DFT results

cubic antiperovskite Ba3SnN, In-for-Sn substitution, 1-in-8 replacement
functional: SevenNet-0 (machine-learned potential)
substitutional energy: 0.70 eV

Cu2CdSiS2Se2 in Fmm2, no. 42, Cl-for-Se substitution, 1-in-8 replacement
functional: PET-OMat-S+D3(BJ) (machine-learned potential)
substitutional energy: 0.33 eV

BeZnSi2As4 in I-4, Ga substituting for Zn, 1 in 4
functional: PBEsol
substitutional energy: 0.69 eV

Y2Cu3Si in Pmm2, In substituting for Si, 1 in 4
functional: r²SCAN
substitutional energy: 0.79 eV